Simulation summary

Calculations on the (001) surface of FeAsS (P21/c) (10.5 Å film) with LDA (remark: doubtful) yield an average nearest-neighbor distance of 2.168 angstrom, a film thickness measured between the outermost atomic centers of 8.658 angstrom and a shortest interatomic distance of 2.082 angstrom.